Calculated properties

Formula & Case & Method & Remark & Result \\
\hline
amorphous SiO2 with 1.4 free OH per nm² & one impact of a neutral 35 eV Ar atom, incident along the normal, on a line that passes 0.34 Å from O 0.6 Å below the top and 1.46 Å from Si 1.2 Å below the top, slab at 0 K, at the moment of the greatest force on the projectile & r2SCAN molecular dynamics & the total energy wasn't well conserved; one trajectory, not a mean; a learned potential made the glass & E$_{kin}$,proj 18.45 eV \\
AlN(0001), with NH2 on three in four of the top Al atoms and NH3 on the rest & Cl atom (in ClF, which has no bond to the surface; bonded to F; accepting 2 H bonds from N) of reacted ClF3 (split into ClF2 (with no bond to the surface) and F (on H)), coverage 1.00 per nm² & r2SCAN on r2SCAN+rVV10 geometries & the slab has an unscreened polarization field; other products may be lower; less sure, as electrons probably drifted into a level that the hole pulls down & final-state partial charge on Cl from Bader analysis, including the charge of the core hole 0.71 e; increase in the adsorbate's Bader electron population with the core hole (an overestimate of the charge transfer) 0.18 \\